[WC] Cs6OTeS [P3m1] (remark: doubtful: it includes the strain energy of another functional's geometry): energy of mixing from Cs6OTe2 and Cs6OS2 in the P-3m1 structure = 11.70 meV/atom